Calculated properties

1. baddeleyite-type hafnia, interstitial Cu atom adjacent to a Si dopant on a Hf site, charge +2, spin 1/2, about C1 symmetry, nucleus: Hf with 7 O at 2.08 to 2.21 Å and 1 Cu at 2.74 Å, 2.74 Å from the atom with the most spin: HSE06 (remark: hardly checked against measurements for such a metal; the isotropic part lacks core polarization) isotropic ¹⁷⁷Hf hyperfine coupling a -3.59 MHz, axial ¹⁷⁷Hf hyperfine coupling b (A∥ = a + 2b) -0.16 MHz
2. α-cristobalite SiO2(101) surface with 4.9 single silanol groups per nm², band of the O-H stretch of weakly hydrogen-bonded OH bonded to Si (one mode per cell) at the reacting site after the step O-SiMe3* + SiH2Cl2 → O-SiH2Cl* + SiMe3Cl (earlier: SiMe3(NMe2) binds at O-H and loses NMe2 as HNMe2), cell area 1.6 nm²: rev-vdW-DF2 (remark: the product may have lower forms) mean length of the stretching bonds 0.976 Å
3. gaseous Pt(SiHClCH3)(CH3)(cod), cod: 1,5-cyclooctadiene: ωB97X-D3(BJ) dipole moment 5.57 D